DFT results

compound & symmetry & functional & result & experimental value \\
\hline
ThIrSi & P6$_{3}$/mmc & anisotropic Eliashberg theory in PBEsol & superconducting temperature by anisotropic Eliashberg theory 10.2 K & ThIrSi (tetragonal, I41md): superconducting temperature 6.5 K \\
Cs$_{2}$BaF$_{4}$ & Pbam & DFT (r2SCAN) & volume 26 Å³ per atom & - \\
Cu$_{9}$Al$_{16}$ & Fm-3m & DFT (r2SCAN) & width of the clear window above the lowest plasmon 0.00 eV; width of the hyperbolic range of photon energy 0.00 eV; chroma C* 19; lightness L* 74; redness a* -10; yellowness b* -17 & - \\
CuW$_{2}$N$_{3}$ & P6$_{3}$/mmc & HSE06 with spin-orbit coupling & band gap by HSE06 with spin-orbit coupling 0.00 eV & - \\